| compound | space group | case | method | remark | result | experiment |
|---|---|---|---|---|---|---|
| orthorhombic magnesium beryllium sulfide MgBe2S3 | Cmc2_1, no. 36 | temperature: 300 | Boltzmann equation in r2SCAN | - | orientationally averaged κ_lat at 300 K from r2SCAN 25.4 W/(m K); worst-direction phonon thermal conductivity kph at 300 K (Boltzmann transport, r2SCAN) 23.44 W/(m K); anisotropy factor κ_lat(max)/κ_lat(min) at T = 300 K from the BTE with the r2SCAN meta-GGA 1.13; mean relative phonon linewidth at 300 K (BTE, r2SCAN) 0.63 %; proportion of κL due to wave-like phonon tunnelling at 300 K (Boltzmann equation, r2SCAN) 0.80 % | - |
| CuBe2BS4 | I-4 | temperature: 300 | Boltzmann equation in r2SCAN | - | orientationally averaged κ_lat at 300 K from r2SCAN 22.0 W/(m K); worst-direction phonon thermal conductivity kph at 300 K (Boltzmann transport, r2SCAN) 20.34 W/(m K); anisotropy factor κ_lat(max)/κ_lat(min) at T = 300 K from the BTE with the r2SCAN meta-GGA 1.12; mean relative phonon linewidth at 300 K (BTE, r2SCAN) 0.73 %; proportion of κL due to wave-like phonon tunnelling at 300 K (Boltzmann equation, r2SCAN) 0.61 % | - |
| SrTiPd2Sb2 | I-42d | temperature: 300 | Boltzmann equation in r2SCAN | - | orientationally averaged κ_lat at 300 K from r2SCAN 1.44 W/(m K); worst-direction phonon thermal conductivity kph at 300 K (Boltzmann transport, r2SCAN) 1.36 W/(m K); anisotropy factor κ_lat(max)/κ_lat(min) at T = 300 K from the BTE with the r2SCAN meta-GGA 1.17; mean relative phonon linewidth at 300 K (BTE, r2SCAN) 1.80 %; proportion of κL due to wave-like phonon tunnelling at 300 K (Boltzmann equation, r2SCAN) 12.00 % | - |
| Be2GeSiP4 | I-4 | temperature: 300 | Boltzmann equation in r2SCAN | - | orientationally averaged κ_lat at 300 K from r2SCAN 76.7 W/(m K); worst-direction phonon thermal conductivity kph at 300 K (Boltzmann transport, r2SCAN) 74.04 W/(m K); anisotropy factor κ_lat(max)/κ_lat(min) at T = 300 K from the BTE with the r2SCAN meta-GGA 1.05; mean relative phonon linewidth at 300 K (BTE, r2SCAN) 0.25 %; proportion of κL due to wave-like phonon tunnelling at 300 K (Boltzmann equation, r2SCAN) 0.10 % | - |
| InGa2N3 | Cmc21 | temperature: 300 | Boltzmann equation in r2SCAN | - | orientationally averaged κ_lat at 300 K from r2SCAN 67.1 W/(m K); worst-direction phonon thermal conductivity kph at 300 K (Boltzmann transport, r2SCAN) 64.79 W/(m K); anisotropy factor κ_lat(max)/κ_lat(min) at T = 300 K from the BTE with the r2SCAN meta-GGA 1.08; mean relative phonon linewidth at 300 K (BTE, r2SCAN) 0.26 %; proportion of κL due to wave-like phonon tunnelling at 300 K (Boltzmann equation, r2SCAN) 0.20 % | - |
| trigonal gallium aluminum nitride GaAlN2 | P3m1, no. 156 | temperature: 300 | Boltzmann equation in r2SCAN | - | orientationally averaged κ_lat at 300 K from r2SCAN 188.9 W/(m K); worst-direction phonon thermal conductivity kph at 300 K (Boltzmann transport, r2SCAN) 135.87 W/(m K); anisotropy factor κ_lat(max)/κ_lat(min) at T = 300 K from the BTE with the r2SCAN meta-GGA 1.59; mean relative phonon linewidth at 300 K (BTE, r2SCAN) 0.31 %; proportion of κL due to wave-like phonon tunnelling at 300 K (Boltzmann equation, r2SCAN) 0.03 % | - |
| InGaTeO6 | P42nm | temperature: 300 | Boltzmann equation in r2SCAN | - | orientationally averaged κ_lat at 300 K from r2SCAN 13.5 W/(m K); worst-direction phonon thermal conductivity kph at 300 K (Boltzmann transport, r2SCAN) 13.21 W/(m K); anisotropy factor κ_lat(max)/κ_lat(min) at T = 300 K from the BTE with the r2SCAN meta-GGA 1.07; mean relative phonon linewidth at 300 K (BTE, r2SCAN) 1.34 %; proportion of κL due to wave-like phonon tunnelling at 300 K (Boltzmann equation, r2SCAN) 3.14 % | - |
| monoclinic platinum tin oxide Pt3SnO8 | P2/m, no. 10 | temperature: 300 | Boltzmann equation in r2SCAN | - | orientationally averaged κ_lat at 300 K from r2SCAN 42.9 W/(m K); worst-direction phonon thermal conductivity kph at 300 K (Boltzmann transport, r2SCAN) 35.20 W/(m K); anisotropy factor κ_lat(max)/κ_lat(min) at T = 300 K from the BTE with the r2SCAN meta-GGA 1.56; mean relative phonon linewidth at 300 K (BTE, r2SCAN) 0.50 %; proportion of κL due to wave-like phonon tunnelling at 300 K (Boltzmann equation, r2SCAN) 0.49 % | - |
| tetragonal Cs8ZnIn10 intermetallic | P4/nnc, no. 126 | temperature: 300 | Boltzmann equation in r2SCAN | - | orientationally averaged κ_lat at 300 K from r2SCAN 0.24 W/(m K); worst-direction phonon thermal conductivity kph at 300 K (Boltzmann transport, r2SCAN) 0.23 W/(m K); anisotropy factor κ_lat(max)/κ_lat(min) at T = 300 K from the BTE with the r2SCAN meta-GGA 1.09; mean relative phonon linewidth at 300 K (BTE, r2SCAN) 6.12 %; proportion of κL due to wave-like phonon tunnelling at 300 K (Boltzmann equation, r2SCAN) 30.97 % | - |
| Al2WO6 | P42/mnm | temperature: 300 | Boltzmann equation in r2SCAN | - | orientationally averaged κ_lat at 300 K from r2SCAN 14.0 W/(m K); worst-direction phonon thermal conductivity kph at 300 K (Boltzmann transport, r2SCAN) 12.94 W/(m K); anisotropy factor κ_lat(max)/κ_lat(min) at T = 300 K from the BTE with the r2SCAN meta-GGA 1.13; mean relative phonon linewidth at 300 K (BTE, r2SCAN) 1.43 %; proportion of κL due to wave-like phonon tunnelling at 300 K (Boltzmann equation, r2SCAN) 4.19 % | - |
| orthorhombic calcium tantalum oxide CaTa2O4 | Cmm2, no. 35 | temperature: 300 | Boltzmann equation in r2SCAN | - | orientationally averaged κ_lat at 300 K from r2SCAN 34.3 W/(m K); worst-direction phonon thermal conductivity kph at 300 K (Boltzmann transport, r2SCAN) 10.94 W/(m K); anisotropy factor κ_lat(max)/κ_lat(min) at T = 300 K from the BTE with the r2SCAN meta-GGA 4.24; mean relative phonon linewidth at 300 K (BTE, r2SCAN) 0.55 %; proportion of κL due to wave-like phonon tunnelling at 300 K (Boltzmann equation, r2SCAN) 0.71 % | - |
| orthorhombic NaIO3 | Pnma, no. 62 | temperature: 300 | Boltzmann equation in r2SCAN | - | orientationally averaged κ_lat at 300 K from r2SCAN 1.57 W/(m K); worst-direction phonon thermal conductivity kph at 300 K (Boltzmann transport, r2SCAN) 1.49 W/(m K); anisotropy factor κ_lat(max)/κ_lat(min) at T = 300 K from the BTE with the r2SCAN meta-GGA 1.14; mean relative phonon linewidth at 300 K (BTE, r2SCAN) 4.20 %; proportion of κL due to wave-like phonon tunnelling at 300 K (Boltzmann equation, r2SCAN) 19.00 % | - |
| monoclinic cesium iron aluminum fluoride CsFeAl2F9 | C2/c, no. 15 | temperature: 300 | Boltzmann equation in r2SCAN | without scattering by spins | orientationally averaged κ_lat at 300 K from r2SCAN 2.45 W/(m K); worst-direction phonon thermal conductivity kph at 300 K (Boltzmann transport, r2SCAN) 1.98 W/(m K); anisotropy factor κ_lat(max)/κ_lat(min) at T = 300 K from the BTE with the r2SCAN meta-GGA 1.48 | - |
| CsTaO3 | P4mm | temperature: 300 | Boltzmann equation in r2SCAN | - | orientationally averaged κ_lat at 300 K from r2SCAN 4.2 W/(m K); worst-direction phonon thermal conductivity kph at 300 K (Boltzmann transport, r2SCAN) 2.03 W/(m K); anisotropy factor κ_lat(max)/κ_lat(min) at T = 300 K from the BTE with the r2SCAN meta-GGA 2.58; mean relative phonon linewidth at 300 K (BTE, r2SCAN) 2.80 %; proportion of κL due to wave-like phonon tunnelling at 300 K (Boltzmann equation, r2SCAN) 4.51 % | - |
| orthorhombic Li2SiO3 | Cmc2_1, no. 36 | temperature: 300 | Boltzmann equation in r2SCAN | - | orientationally averaged κ_lat at 300 K from r2SCAN 13.4 W/(m K); worst-direction phonon thermal conductivity kph at 300 K (Boltzmann transport, r2SCAN) 11.29 W/(m K); anisotropy factor κ_lat(max)/κ_lat(min) at T = 300 K from the BTE with the r2SCAN meta-GGA 1.41; mean relative phonon linewidth at 300 K (BTE, r2SCAN) 1.40 %; proportion of κL due to wave-like phonon tunnelling at 300 K (Boltzmann equation, r2SCAN) 3.00 % | - |
| orthorhombic Cs2ZrBi2 intermetallic | Ibam, no. 72 | temperature: 300 | Boltzmann equation in r2SCAN | - | orientationally averaged κ_lat at 300 K from r2SCAN 0.53 W/(m K); worst-direction phonon thermal conductivity kph at 300 K (Boltzmann transport, r2SCAN) 0.23 W/(m K); anisotropy factor κ_lat(max)/κ_lat(min) at T = 300 K from the BTE with the r2SCAN meta-GGA 4.53; mean relative phonon linewidth at 300 K (BTE, r2SCAN) 3.96 %; proportion of κL due to wave-like phonon tunnelling at 300 K (Boltzmann equation, r2SCAN) 10.33 % | - |
| tetragonal copper beryllium gallium telluride CuBe2GaTe4 | I-42m, no. 121 | temperature: 300 | Boltzmann equation in r2SCAN | - | orientationally averaged κ_lat at 300 K from r2SCAN 19.3 W/(m K); worst-direction phonon thermal conductivity kph at 300 K (Boltzmann transport, r2SCAN) 16.98 W/(m K); anisotropy factor κ_lat(max)/κ_lat(min) at T = 300 K from the BTE with the r2SCAN meta-GGA 1.21; mean relative phonon linewidth at 300 K (BTE, r2SCAN) 0.72 %; proportion of κL due to wave-like phonon tunnelling at 300 K (Boltzmann equation, r2SCAN) 0.49 % | - |
| pseudobrookite Sc2TiO5 | - | temperature: 300 | Boltzmann equation in r2SCAN | - | orientationally averaged κ_lat at 300 K from r2SCAN 9 W/(m K); worst-direction phonon thermal conductivity kph at 300 K (Boltzmann transport, r2SCAN) 8.13 W/(m K); anisotropy factor κ_lat(max)/κ_lat(min) at T = 300 K from the BTE with the r2SCAN meta-GGA 1.17; mean relative phonon linewidth at 300 K (BTE, r2SCAN) 2.54 %; proportion of κL due to wave-like phonon tunnelling at 300 K (Boltzmann equation, r2SCAN) 7.60 % | - |
| monoclinic Ba4Ca2LaAgHf8O24 | Pm, no. 6 | temperature: 300 | Boltzmann equation in r2SCAN | - | orientationally averaged κ_lat at 300 K from r2SCAN 1.52 W/(m K); worst-direction phonon thermal conductivity kph at 300 K (Boltzmann transport, r2SCAN) 1.34 W/(m K); anisotropy factor κ_lat(max)/κ_lat(min) at T = 300 K from the BTE with the r2SCAN meta-GGA 1.22; mean relative phonon linewidth at 300 K (r2SCAN) 5.3 %; proportion of κL due to wave-like phonon tunnelling at 300 K (Boltzmann equation, r2SCAN) 51.37 % | - |
| orthorhombic Cs2TlCuVTe4 | P2_12_12_1, no. 19 | temperature: 300 | Boltzmann equation in r2SCAN | without scattering by spins | orientationally averaged κ_lat at 300 K from r2SCAN 0.25 W/(m K); worst-direction phonon thermal conductivity kph at 300 K (Boltzmann transport, r2SCAN) 0.19 W/(m K); anisotropy factor κ_lat(max)/κ_lat(min) at T = 300 K from the BTE with the r2SCAN meta-GGA 1.82 | - |
| NdMoN3 | Pna21 | temperature: 300 | Boltzmann equation in r2SCAN | - | orientationally averaged κ_lat at 300 K from r2SCAN 5.23 W/(m K); worst-direction phonon thermal conductivity kph at 300 K (Boltzmann transport, r2SCAN) 4.05 W/(m K); anisotropy factor κ_lat(max)/κ_lat(min) at T = 300 K from the BTE with the r2SCAN meta-GGA 1.46; mean relative phonon linewidth at 300 K (r2SCAN) 1.8 %; proportion of κL due to wave-like phonon tunnelling at 300 K (Boltzmann equation, r2SCAN) 7.58 % | - |
| orthorhombic Cu2GaBS4 | Pna2_1, no. 33 | temperature: 300 | Boltzmann equation in r2SCAN | - | orientationally averaged κ_lat at 300 K from r2SCAN 6.74 W/(m K); worst-direction phonon thermal conductivity kph at 300 K (Boltzmann transport, r2SCAN) 5.97 W/(m K); anisotropy factor κ_lat(max)/κ_lat(min) at T = 300 K from the BTE with the r2SCAN meta-GGA 1.29; mean relative phonon linewidth at 300 K (r2SCAN) 2.1 %; proportion of κL due to wave-like phonon tunnelling at 300 K (Boltzmann equation, r2SCAN) 2.74 % | - |
| rhombohedral magnesium nickel fluoride MgNiF6 | R-3, no. 148 | temperature: 300 | Boltzmann equation in r2SCAN | - | orientationally averaged κ_lat at 300 K from r2SCAN 10.2 W/(m K); worst-direction phonon thermal conductivity kph at 300 K (Boltzmann transport, r2SCAN) 9.21 W/(m K); anisotropy factor κ_lat(max)/κ_lat(min) at T = 300 K from the BTE with the r2SCAN meta-GGA 1.33; mean relative phonon linewidth at 300 K (BTE, r2SCAN) 1.84 %; proportion of κL due to wave-like phonon tunnelling at 300 K (Boltzmann equation, r2SCAN) 3.29 % | - |
| orthorhombic aluminum oxide Al2O3 | Cmc2_1, no. 36 | temperature: 300 | Boltzmann equation in r2SCAN | - | orientationally averaged κ_lat at 300 K from r2SCAN 31.2 W/(m K); worst-direction phonon thermal conductivity kph at 300 K (Boltzmann transport, r2SCAN) 24.03 W/(m K); anisotropy factor κ_lat(max)/κ_lat(min) at T = 300 K from the BTE with the r2SCAN meta-GGA 1.52; mean relative phonon linewidth at 300 K (BTE, r2SCAN) 0.72 %; proportion of κL due to wave-like phonon tunnelling at 300 K (Boltzmann equation, r2SCAN) 1.05 % | Al2O3 (phase not stated): thermal conductivity = 40 W/(m K) (273.2 K, typical value) |